CsRbSr2Bi2 [P4mm, #99] by vdW-DF3-opt1 → directional harmonic mean hole mass ⟨1/m_h*⟩⁻¹ 0.738 m_0
KNaCdSnS4 [I-4, #82] by PBEsol → directional harmonic mean hole mass ⟨1/m_h*⟩⁻¹ 0.836 m_0, arithmetic mean of the Voigt and Reuss shear moduli 9.95 GPa, modulus of elasticity (Hill average) 26.51 GPa, C11 64.53 GPa, C12 27.02 GPa, C13 20.88 GPa
CsRbLi2Te2 [P4mm, #99] by TASK → directional harmonic mean hole mass ⟨1/m_h*⟩⁻¹ 0.873 m_0
Mg2Be4SeS5 [P1] by PBEsol → directional harmonic mean hole mass ⟨1/m_h*⟩⁻¹ 0.578 m_0, arithmetic mean of the Voigt and Reuss shear moduli 38.05 GPa, modulus of elasticity (Hill average) 98.15 GPa, largest normal-mode wavenumber at the simulation cell's Brillouin-zone center 566.0 cm-1, ΔE_mix vs. Cc MgBe2Se3 and Cc MgBe2S3 3.371 meV per atom, polycrystalline Poisson's ratio ν (Hill average) 0.290
LiLuNiSn [F-43m, #216] by OFR2 → directional harmonic mean hole mass ⟨1/m_h*⟩⁻¹ 0.277 m_0
K2Ta2SeS3 [P3m1] by PBEsol → directional harmonic mean hole mass ⟨1/m_h*⟩⁻¹ 0.464 m_0, arithmetic mean of the Voigt and Reuss shear moduli 50.38 GPa, modulus of elasticity (Hill average) 124.2 GPa, C11 150.0 GPa, C12 47.55 GPa
LuBiO2I2 [P4mm, #99] by TASK → directional harmonic mean hole mass ⟨1/m_h*⟩⁻¹ 0.657 m_0
ZnTa2O6 (zinc tantalate) [C2/m, #12] by MS-B86bl (remark: doubtful) → directional harmonic mean hole mass ⟨1/m_h*⟩⁻¹ 1.843 m_0